| Formula | Space group | Method | Result |
|---|---|---|---|
| La2Ga6Sn | P-3m1 | DFT-r2SCAN | mean Bader charge (La) 1.35 e; mean Bader charge (Ga) -0.41 e; mean Bader charge (Sn) -0.23 e |
| TeSO4 | Cc | DFT-r2SCAN | electron density of states mass 2.8 m_e; effective density of conduction states at 300 K 1.1e+20 per cm³; distance to the next conduction band 0.03 eV; hole mass 3.2 m_e; hole density of states mass 5.2 m_e; effective density of valence states at 300 K 3e+20 per cm³ |